Within DFT (r2SCAN), Pt3Sb (space group P63/mmc) is found to have an E_form of -0.09 eV/atom.

Within rSCAN, magnesium indium telluride (space group P-42m) (remark: doubtful: it includes the strain energy of another functional's geometry) is found to have an E_form of -0.63 eV/atom.

ordered Mg0.4Cd0.6S0.6Te0.4 (space group R3m) was studied in DFT (LDA) (remark: doubtful: it includes the strain energy of another functional's geometry), where its E_form equals -0.75 eV/atom.

Al2Tl2SSe3 (space group P3m1) was studied in hybrid DFT (HSE06), where its E_form equals -0.79 eV/atom.

ordered ZnSe0.25S0.5Te0.25 (space group Pmm2) was studied in r²SCAN+rVV10, where its E_form equals -0.61 eV/atom.

Within BLYP, LaRu2RhB2 (space group Cmmm) is found to have an E_form of -0.47 eV/atom.

Within rSCAN, BaRhNiGa2 (space group I-4m2) is found to have an E_form of -0.52 eV/atom.

aluminium antimonate (space group Cmcm) was studied in DFT (r2SCAN) (remark: doubtful: two programs disagree under PBEsol), where its E_form equals -2.09 eV/atom.

Within hybrid DFT (HSE06), Hf4AgGa (space group I422) is found to have an E_form of -0.13 eV/atom.

Within DFT (r2SCAN), Pb2Sn2HgSe5 (space group Cm) is found to have an E_form of -0.48 eV/atom.

Cd7S4Te2Se (space group Imm2) was studied in hybrid DFT (HSE06), where its E_form equals -0.71 eV/atom.

Mg4IrPdGe2 (space group P-6m2) was studied in DFT-PBEsol, where its E_form equals -0.48 eV/atom.

Within DFT (LDA), Pb3Zn3Te5Se (space group Cm) (remark: doubtful: it includes the strain energy of another functional's geometry) is found to have an E_form of -0.20 eV/atom.

NbVW2 (space group Cmmm) was studied in MACE-MPA-0 (machine-learned potential), where its E_form equals -0.05 eV/atom.

Within r²SCAN+rVV10, tin ditelluride (space group I4/mmm) is found to have an E_form of -0.12 eV/atom.

Ti3In (space group Pm-3n) was studied in hybrid DFT (HSE06) (remark: doubtful: it includes the strain energy of another functional's geometry), where its E_form equals -0.11 eV/atom.

Within DFT-PBEsol, ordered Sc0.6In0.4N (space group C2/m) is found to have an E_form of -1.13 eV/atom.

AuGaI4 (space group I-4) was studied in DFT-PBEsol, where its E_form equals -0.50 eV/atom.

Within DFT (r2SCAN), TiNb2N (space group P4/nmm) is found to have an E_form of -0.86 eV/atom.

Within SevenNet-l3i5 (machine-learned potential), K2LiAlH6 (space group Fm-3m) is found to have an E_form of -0.26 eV/atom.

ScCuSeTe (space group R-3m) was studied in DFT-PBEsol, where its E_form equals -0.88 eV/atom.

Within rSCAN, Sr3TiAl2O9 (space group P-3m1) (remark: doubtful: it includes the strain energy of another functional's geometry) is found to have an E_form of -3.13 eV/atom.

K6OTe2 (space group Fm-3m) was studied in hybrid DFT (HSE06), where its E_form equals -1.08 eV/atom.

Within vdW-DF-cx, SrAuZnGa2 (space group I-4m2) is found to have an E_form of -0.52 eV/atom.